Q: What does r²SCAN give for Y₃Ga₃Si (Imm2)?
A: The incompressibility is 80 GPa.

Task: estimate the r²SCAN result for Sc₂GeS (R3̄m).
Answer: total magnetic moment per atom 0.00 μ_B/atom